DFT results

compound; space group; theory; remark; result
orthorhombic Y₆Ag₂In; Immm, #71; linear response in PBEsol; -; electron-phonon coupling λ 0.47
tetragonal Zr₄NbC₅; I4/mmm, #139; phonons alone in r2SCAN, at 300 K; -; mean free path of electrons at 300 K in r2SCAN 7.6 nm
trigonal InTi₃Se₆; P3̄m1, #164; r2SCAN+rVV10; -; volume 22.4 Å³ per atom
triclinic TlSnSe₃; P1̄, #2; r2SCAN+rVV10; -; calculated band gap 0.78 eV
Mg3ZnO4; Cm; r2SCAN+rVV10; without LO-TO splitting; highest zone-center phonon 559 cm⁻¹
tetragonal Mg₃Ag₂; I4/mmm, #139; r2SCAN+rVV10; -; bulk modulus 63 GPa
trigonal CaMn₂Bi₂; P3̄m1, #164; r2SCAN; without scattering by spins; "lattice thermal conductivity along a at 300 K by the Boltzmann equation in r2SCAN 4.16 W/(m K); lattice thermal conductivity along b at 300 K by the Boltzmann equation in r2SCAN 4.16 W/(m K); lattice thermal conductivity along c at 300 K by the Boltzmann equation in r2SCAN 3.85 W/(m K); mean lattice thermal conductivity with one isotope of each element at 300 K by the Boltzmann equation in r2SCAN 4.06 W/(m K); lattice thermal conductivity in its best direction at 300 K by the Boltzmann equation in r2SCAN 4.16 W/(m K)"
inverse spinel MgGa2O4; Imma; r2SCAN; -; magnetic moment 0.00 μB per atom